Computed values

| Crystal | Symmetry | Method | Remark | Enthalpy of formation [eV per atom] |
|---|---|---|---|---|
| orthorhombic InP2Rb3 | Ibam, no. 72 | DFT (PBEsol) | - | -0.36 |
| rhombohedral CN3Ti4 | R-3m, no. 166 | DFT (PBEsol) | - | -1.69 |
| tetragonal CsLiSe | P4/nmm, no. 129 | PET-OMat-S+D3(BJ) (machine-learned potential) | - | -1.25 |
| trigonal P2Sn2Te5 | P-3m1, no. 164 | DFT (PBEsol) | doubtful: it includes the strain energy of another functional's geometry | -0.02 |